Simulation summary

formula	symmetry	case	functional	remark	work function Φ [eV]
tetragonal HfAgZn(001) surface	P4/nmm	10.7 Å thick film	r²SCAN	-	4.26
MgGa<sub>2</sub>	-	(0001) film, approximately 10 Å thick, with In on the outermost Ga sites	r²SCAN	doubtful	4.36
hexagonal ScCuIn(11-20) surface	P6<sub>3</sub>/mmc	9.0 Å thick film	HSE	-	4.29
Au4Cu4Ge	I4/mmm	(001) surface, 7.5 Å film	HSE	doubtful	4.80
tetragonal Ca<sub>4</sub>YSe<sub>5</sub>(110) surface	I4/m	13.0 Å thick film	TASK	doubtful	1.13
Ta5Mo4Pt	P4/mmm	(101) surface, 6.3 Å film	GGA-PBEsol	-	3.79
BaMg2	P63/mmc	(10-10) surface, 11.3 Å film	N12	-	2.15
tetragonal SrPd<sub>4</sub>Bi<sub>2</sub>(001) surface	P4<sub>2</sub>/mnm	10.9 Å thick film	r²SCAN+SOC	-	3.82
ZrTa2Ir2Ga2	R-3m	(10-11) surface, 7.4 Å film	HSE	-	4.56
Cu2NiO3	Pmmn	(010) surface, 4.7 Å film	r²SCAN	not the ground state; doubtful	4.76
tetragonal La<sub>2</sub>YNi<sub>2</sub>B<sub>2</sub>N<sub>3</sub>(100) surface	I4/mmm	7.3 Å thick film	GGA-PBEsol	-	2.87
monoclinic Ta<sub>4</sub>WC<sub>5</sub>(100) surface	C2/m	4.5 Å thick film	r²SCAN	-	4.37